Computed values

According to HSE06, a nearest-neighbor P(Ge)–Sn(Ge) pair in germanium-I has a total magnetic moment in charge state +1 of 0 μ_B.